Within r2SCAN, Sr2VInAl2S8 (P-42m) is found to have a B0 of 37 GPa. orthorhombic In2Au4BiSb (Amm2, #38) (+0.8% [010] uniaxial strain) was studied in r2SCAN, where its calculated band gap Eg equals 0.00 eV. triclinic C14H16Cl2N2O6 (P-1, #2) (at 8 GPa) was studied in HSE06+D3(BJ), where its calculated band gap Eg equals 2.30 eV. tetragonal CuGaTe2 (P-4m2, #115) was studied in r2SCAN, where its theoretical density equals 5.901 g/cm³, its mean nearest-neighbour (NN) spacing equals 2.585 Å, its a-axis length equals 4.259 Å, its unit cell dimension c equals 6.027 Å and its average distance from the Cu site to its 4 nearest neighbors equals 2.560 Å. Measurements on CuGaTe2 (chalcopyrite, I-42d) find a density of 5.99 g/cm³. NiPt2Ge2 (P4/mbm) (at 5 GPa) was studied in GAM (remark: doubtful: it relaxed to a cell whose proportions differ from the given one's by over 8%), where its volume equals 14.4 Å3/atom. Within RPA@r2SCAN, trigonal NaCrTe2 (P-3m1, #164) (remark: doubtful: it includes the strain energy of another functional's geometry) is found to have a heat of formation of -0.72 eV/atom. orthorhombic In3AlSn4 (Cmmm, #65) was studied in WC, where its electronic DOS in a window of about ±0.2 eV centered on the Fermi energy equals 0.500 states/eV per atom. Within PET-OMat-S (machine-learned potential), SrGeSe2 (Pmc21) is found to have a volume of 27.0 Å3/atom. Within HSE06, In3GaAs4 (Amm2) is found to have a volume of 28.4 Å3/atom. Within r2SCAN+rVV10, V8Ge (I4/mmm) is found to have an electronic DOS in a window of about ±0.2 eV centered on the Fermi energy of 1.208 states/eV per atom. rhombohedral CsNbCl6 (R-3m, #166) was studied in HSE06, where its volume equals 34.1 Å3/atom. Within HISS, tetragonal CoCuIn (I4mm, #107) (at 12 GPa) is found to have a volume of 12.9 Å3/atom. monoclinic In4PAsBiSb (Pm, #6) was studied in mBJ, where its calculated band gap Eg equals 0.00 eV. Si2CGe (C2/m) was studied in PBEsol (remark: doubtful: a label or description may not fit the structure that was computed), where its volume equals 16.4 Å3/atom. monoclinic Sr3MoO6 (C2/m, #12) (-1.5% [010] uniaxial strain) was studied in evGW0@r2SCAN, where its calculated band gap Eg equals 4.22 eV. tetragonal CeBiTe (P4/nmm, #129) ((100) biaxial strain, ε = -4.5%) was studied in r2SCAN+SOC (remark: doubtful: the cells may be in different spin or electronic states, so their differences needn't come from the stated change), where its electronic DOS in a window of about ±0.2 eV centered on the Fermi energy equals 1.766 states/eV per atom, its largest local spin magnetic moment μ_spin equals 0.786 μB and its largest single-atom μ_orb (magnitude) equals 0.446 μB.